Calculated properties

densified amorphous SiO2, one NO molecule, at one cell's bottleneck, in a ring of 8 Si and 8 O atoms, centred 1.68 Å from the nearest atom of the undisturbed glass, closest contact N to O 2.36 Å
functional: PBE0-D3(BJ) on r²SCAN+rVV10 geometries
remark: not checked against measurements; the glass is a bond-switching model; the search can miss sites where the gas takes an electron or reacts; a lower path may be missing
percolation barrier for permeation through the glass, measured from the free gas: 1.48 eV
diffusion barrier (highest point on the lowest-barrier path through the glass, relative to the lowest-energy site): 1.66 eV

amorphous hydrogenated silicon carbonitride (a-SiCN:H) containing 39 at.% hydrogen (Si₃₆N₂₂C₂₈H₅₄ model), one HCl molecule, bottleneck in one amorphous cell, ringed by 9 Si, 6 C and 3 N atoms, centred 2.03 Å from the closest atom of the unperturbed matrix, shortest contact d(H–C) = 1.95 Å
functional: r²SCAN on r²SCAN+rVV10 geometries
remark: not checked against measurements; the glass is a bond-switching model; for the intact gas, which may also react with the glass; the top is approximate, as no saddle converged
percolation barrier for permeation through the glass, measured from the free gas: 0.82 eV
diffusion barrier (highest point on the lowest-barrier path through the glass, relative to the lowest-energy site): 0.94 eV

H-free amorphous silicon oxycarbide with 9 at.% C (Si₄₂C₁₀O₆₄ model), one Ne atom, at one supercell's bottleneck, ringed by 7 Si and 7 O atoms and centred 2.28 Å from the nearest atom of the empty host, with a closest Ne–O contact of 2.43 Å
functional: rev-vdW-DF2 on r²SCAN+rVV10 geometries
remark: not checked against measurements; the glass is a bond-switching model
percolation barrier for permeation through the glass, measured from the free gas: 0.31 eV
diffusion barrier (highest point on the lowest-barrier path through the glass, relative to the lowest-energy site): 0.41 eV

amorphous TiO2, one H2 molecule, at one cell's bottleneck, in a ring of 5 Ti and 5 O atoms, centred 1.11 Å from the nearest atom of the undisturbed glass, closest contact H to O 1.98 Å
functional: PBE0-D3(BJ) on r²SCAN+rVV10 geometries
remark: not checked against measurements; a learned potential made the glass; for the intact gas, which may also react with the glass
percolation barrier for permeation through the glass, measured from the free gas: 1.40 eV
diffusion barrier (highest point on the lowest-barrier path through the glass, relative to the lowest-energy site): 1.30 eV